- amorphous phase of InGaZnO4 (3 K/ps quench), O atom (bonded to 1 Ga and 3 Zn at 1.89 to 2.03 Å), defect-free, quenched sample 4: r²SCAN with semicore states (remark: such values missed their lab check; a learned potential made the glass) nuclear quadrupole coupling constant C_Q of ¹⁷O 1.84 MHz
- amorphous indium gallium zinc oxide with an atomic ratio of In:Ga:Zn = 2:1:1, O atom (neighbours Ga at 2.03 Å (which has 5 O), In at 2.03 Å (4 O), In at 2.27 Å (5 O), In at 2.28 Å (5 O); 2.56 Å from the defect) at an O vacancy holding one H (charge +1; as H on metal; the missing O was bonded to 4 In; nearest metals In at 2.0 Å, In at 2.3 Å, In at 2.5 Å, In at 2.7 Å and In at 3.6 Å): HSE06 on r²SCAN geometries (remark: such values missed their lab check; a learned potential made the glass) nuclear quadrupole coupling constant C_Q of ¹⁷O -2.30 MHz, EFG asymmetry parameter η 0.44
- amorphous In-Zn oxide (In:Zn = 5:1), O atom (bonded to 4 In and 1 Zn at 2.04 to 2.53 Å), defect-free, quenched sample 1: r²SCAN (remark: such values missed their lab check; a learned potential made the glass) nuclear quadrupole coupling constant C_Q of ¹⁷O 1.38 MHz, EFG asymmetry parameter η 0.24